Computed values

r²SCAN predicts that an O atom (bonded to 3 In; 2.96 Å from the defect) at interstitial H (charge -1; as a hydroxyl; nearest metals Zn at 2.3 Å, In at 2.6 Å, In at 2.7 Å, In at 2.8 Å and Ga at 2.9 Å) in underdense amorphous InGaZnO₄ of density 4.75 g/cm³ (remark: such values missed their lab check; a learned potential made the glass; metals trap two of the electrons, and in HSE06 such forms are almost never as stable as charge +1; includes a lasting rearrangement of the glass) has a ¹⁷O QCC (C_Q) of 5.17 MHz and an electric-field-gradient (EFG) asymmetry η of 0.64.
r²SCAN predicts that an O atom (bonded to 2 Ga and 2 Zn; 2.91 Å from the defect) at an O vacancy holding one H (charge +1; as H on metal; the missing O was bonded to 2 In and 2 Zn; nearest metals Zn at 1.8 Å, Zn at 2.0 Å, In at 2.3 Å, In at 2.6 Å and Ga at 3.4 Å) in amorphous In-Ga-Zn oxide (In:Ga:Zn = 2:1:1) (remark: such values missed their lab check; a learned potential made the glass) has a ¹⁷O QCC (C_Q) of 1.73 MHz and an electric-field-gradient (EFG) asymmetry η of 0.60.
LAK on r2SCAN geometries predicts that an O atom (bonded to 1 In and 3 Zn; 3.40 Å from the defect) at an O vacancy (charge +2; the missing O was bonded to 2 In and 2 Zn; nearest metals In at 2.1 Å, Zn at 2.6 Å, Zn at 2.6 Å, In at 2.7 Å and Zn at 3.2 Å) in amorphous In-Zn-O with In:Zn = 1:3 (remark: such values missed their lab check; a learned potential made the glass; includes a lasting rearrangement of the glass) has a ¹⁷O QCC (C_Q) of -2.17 MHz.
r²SCAN predicts that an O atom (bonded to 2 In and 2 Zn; 3.78 Å from the defect) at interstitial H (charge -1; as a hydroxyl; nearest metals Zn at 2.3 Å, Ga at 2.3 Å, Zn at 2.6 Å, Zn at 2.7 Å and In at 2.7 Å) in amorphous In-Ga-Zn oxide (In:Ga:Zn = 4:2:3) (remark: such values missed their lab check; a learned potential made the glass; metals trap two of the electrons, and in HSE06 such forms are almost never as stable as charge +1) has a ¹⁷O QCC (C_Q) of 1.38 MHz and an electric-field-gradient (EFG) asymmetry η of 0.65.
r²SCAN predicts that an O atom (bonded to 2 In and 1 Ga at 1.84 to 2.13 Å) in In-Ga-Zn oxide (amorphous, 2:2:1 metal atomic ratio) (quenched, defect-free, sample ID 3) (remark: such values missed their lab check; a learned potential made the glass) has a ¹⁷O QCC (C_Q) of 3.75 MHz and an electric-field-gradient (EFG) asymmetry η of 0.62.
r²SCAN predicts that an O atom (bonded to 1 In, 1 Ga and 1 Zn; 3.18 Å from the defect) at interstitial H (charge +1; as a hydroxyl; nearest metals Zn at 2.3 Å, In at 2.6 Å, In at 2.7 Å, In at 2.7 Å and Zn at 3.0 Å) in amorphous In-Ga-Zn oxide (In:Ga:Zn = 5:1:3) (remark: such values missed their lab check; a learned potential made the glass) has a ¹⁷O QCC (C_Q) of 5.62 MHz and an electric-field-gradient (EFG) asymmetry η of 0.27.
HSE06 on r2SCAN geometries predicts that an O atom (bonded to 2 In and 2 Zn; 3.19 Å from the defect) at an O vacancy holding one H (charge +1; as H on metal; the missing O was bonded to 2 In and 2 Zn; nearest metals In at 2.1 Å, In at 2.3 Å, Zn at 2.5 Å, Zn at 3.1 Å and In at 3.7 Å) in In-Ga-Zn oxide (amorphous, 2:1:2 metal atomic ratio) (remark: such values missed their lab check; a learned potential made the glass) has a ¹⁷O QCC (C_Q) of 2.33 MHz.
r²SCAN predicts that an O atom (bonded to 2 Ga and 2 Zn at 1.87 to 2.11 Å) in In-Ga-Zn oxide (amorphous, 1:3:2 metal atomic ratio) (quenched, defect-free, sample ID 5) (remark: such values missed their lab check; a learned potential made the glass) has a ¹⁷O QCC (C_Q) of -2.74 MHz and an electric-field-gradient (EFG) asymmetry η of 0.84.
r²SCAN predicts that an O atom (bonded to 3 Ga at 1.85 to 1.95 Å) in Ga₂O₃ in the amorphous phase (quenched, defect-free, sample ID 4) (remark: such values missed their lab check; a learned potential made the glass) has a ¹⁷O QCC (C_Q) of 4.72 MHz and an electric-field-gradient (EFG) asymmetry η of 0.60.
LAK on r2SCAN geometries gives an O atom (bonded to 2 Ga and 1 Zn; 3.12 Å from the defect) at an O vacancy holding one H (charge +1; as H on metal; the missing O was bonded to 3 Ga; nearest metals Ga at 1.8 Å, Ga at 2.0 Å, Ga at 2.3 Å, Ga at 3.3 Å and Zn at 3.4 Å) in amorphous Ga-Zn-O with Ga:Zn = 2:1 (remark: such values missed their lab check; a learned potential made the glass) a ¹⁷O QCC (C_Q) of 5.43 MHz.
r²SCAN gives an O atom (bonded to 2 In and 2 Zn; 3.21 Å from the defect) at interstitial H (charge +1; as a hydroxyl; nearest metals Zn at 2.6 Å, In at 2.7 Å, In at 2.7 Å, In at 2.9 Å and Zn at 2.9 Å) in In-Ga-Zn oxide (amorphous, 5:1:6 metal atomic ratio) (remark: such values missed their lab check; a learned potential made the glass) a ¹⁷O QCC (C_Q) of -2.81 MHz and an electric-field-gradient (EFG) asymmetry η of 0.82.
r²SCAN gives an O atom (bonded to 2 Ga and 2 Zn at 1.84 to 2.42 Å) in amorphous Ga-Zn-O with Ga:Zn = 1:2 (quenched, defect-free, sample ID 1) (remark: such values missed their lab check; a learned potential made the glass) a ¹⁷O QCC (C_Q) of 4.61 MHz and an electric-field-gradient (EFG) asymmetry η of 0.50.